[PET-OMAD-S (machine-learned potential)] GaAlO3 [R-3], (11-20) surface, 9.8 Å film: surface energy = 1.76 J/m^2
[vdW-DF-C09] RuWN [P4/nmm], (100)-oriented surface, 4.2-Å-thick slab (remark: doubtful: it includes the strain energy of another functional's geometry): surface energy = 2.87 J/m^2
[PBE] La4N2Se3 [Pnnm], (100)-oriented surface, 7.2-Å-thick slab: surface energy = 0.59 J/m^2
[MACE-MPA-0 (machine-learned potential)] anti-CdI2-type Ti2O [P-3m1], (10-10)-oriented surface, 5.2-Å-thick slab: surface energy = 2.04 J/m^2